First-principles data

At the DFT (PBEsol) level, a neutral Mg-on-Ir antisite (Mg_Ir) in ZnPtIrMg (space group F-43m) (32-atom supercell, elemental reference states) shows a ΔE_f of -0.41 eV.